Ca2Pd6B (Fm-3m)
functional: r2SCAN meta-GGA
theoretical density: 8.46 g/cm3
signed distance to the hull of all other phases (positive above): -86 meV/atom
cohesive energy Ec: 4.58 eV/atom
DOS at EF: 0.21 per eV per atom

CaIn2O4 (Fd-3m)
functional: r2SCAN meta-GGA
κL along a at 300 K (BTE, r2SCAN): 14.69 W m⁻¹ K⁻¹
lattice thermal conductivity along the b axis at 300 K (BTE, r2SCAN): 14.69 W m⁻¹ K⁻¹
c-axis κ_lat at 300 K from first-principles Boltzmann transport (r²SCAN): 14.69 W m⁻¹ K⁻¹
Λ50 at 300 K (phonon BTE, r2SCAN): 145.2 nm
mean κ_lat at 300 K with no phonon–isotope scattering (r2SCAN phonon BTE): 14.73 W m⁻¹ K⁻¹
proportion of heat-carrying phonon scattering due to four-phonon interactions in an r2SCAN BTE calculation at 300 K: 4.0 %

monoclinic barium orthogermanate (Ba2GeO4) (P21/c)
functional: r2SCAN meta-GGA
elastic shear modulus: 34 GPa
elastic modulus: 87 GPa

NiSiO3 (R-3)
functional: r2SCAN+U
maximum magnetic moment on an individual atom: 1.69 μB
magnetization: 0.00 T
E(lowest non-FM order) − E(FM): -3 meV per magnetic atom